First-principles data

compound, symmetry, method, remark, result
hexagonal Y₃Mg₃IrCuAl, P-6, r2SCAN, "metallic, and in good metals electrons carry most of the heat", electronic thermal conductivity by Wiedemann Franz at 300 K (PBEsol + spin-orbit coupling) 11 W/(m K); bulk over shear modulus 2.22; longitudinal sound speed 4.51 km/s; transverse sound speed 2.39 km/s; mean sound speed 2.67 km/s; Debye temperature 284 K; minimum lattice thermal conductivity 0.66 W/(m K)
tetragonal ordered ZrCuGe₀.₅Si₀.₅As, P-4m2, r2SCAN, "metallic, and in good metals electrons carry most of the heat", electronic thermal conductivity by Wiedemann Franz at 300 K 41 W/(m K); bulk over shear modulus 1.63; longitudinal sound speed 5.76 km/s; transverse sound speed 3.35 km/s; mean sound speed 3.72 km/s; Debye temperature 436 K; minimum lattice thermal conductivity 1.1 W/(m K)